DFT results

Formula; Symmetry; Functional; Bulk modulus B [GPa]
rhombohedral AlCoF6; #148; MACE-MPA-0 (machine-learned potential); 45
tetragonal NiPt5Rh2; #139; MACE-MPA-0 (machine-learned potential); 248
HfTiTe6; Pm; rVV10; 35
Hf2ZrRh; P4/mmm; PET-MAD-S 1.6 (machine-learned potential); 105